Simulation summary

Compound, Space group, System, Method, Remark, Result
OsAl, Pm3̄m, "V_Al–N complex, 2 Al and 3 Os around N, with one Os hop giving V_Os + Os_Al", r2SCAN, -, shortest nitrogen-aluminum distance 1.81 Å; shortest nitrogen-osmium distance 2.09 Å; d(N–nearest occupied ideal Al site) 1.49 Å; N displacement from the center of the nearest Os vacancy 2.2 Å
N at the asymmetric 35.4° grain boundary (1 -4 1)/(-11 -4 5) (Σ27) in L12 Al3Sc, -, "energetically lowest configuration sampled, 1.88 solute atoms per square nanometre", r2SCAN, the solute changed the boundary's structure; a lower structure may exist, minimum N-Al internuclear distance 1.87 Å; Voronoi volume averaged over the nitrogen impurity atoms 10.0 Å3
PtAl₂, Fm3̄m, "Nᵢ migration, rate-limiting transition state for 3D diffusion, N with 2 Al and 1 Pt neighbors", r2SCAN, -, shortest nitrogen-aluminum distance 1.81 Å; shortest nitrogen-platinum distance 2.15 Å; N offset from the nearest ideal Al position 1.60 Å; N hop length 1.44 Å
interstitially N-doped Σ5 (310)[001] symmetric tilt GB in CsCl-type NiAl, -, solute coverage 1.29 atoms/nm², r2SCAN, -, minimum N-Al internuclear distance 1.81 Å; minimum N-Ni internuclear distance 2.03 Å; expansion normal to the boundary relative to the clean boundary 0.03 Å